formula	theory	remark	standard deviation over sites beside voids of the lowest single-hop barrier (charge 0, from H2 to one H on metal and a hydroxyl) [eV]	standard deviation over sites beside voids of the lowest single-hop barrier (charge 0, H2 moves to another place) [eV]
interstitial molecular H2 in amorphous InGaZnO4	HSE06 (relaxed in HSE06)	a learned potential made the glass; not checked against measurements	0.14	0.53